Calculated properties

| Formula | Space group | Theory | ΔE_f [eV/atom] |
|---|---|---|---|
| cubic NbRh3 | Pm-3m | PBEsol | -0.55 |
| AuAgAl4 | Cccm | PBEsol | -0.13 |